Task: estimate the PBEsol result for a neutral C vacancy (site 2 of 3) in Ta4V2C3 (P3m1) (36-atom cell).
Answer: near-Fermi-level density of states (DOS, window half-width ≈ 0.4 eV) 0.575 states/eV per atom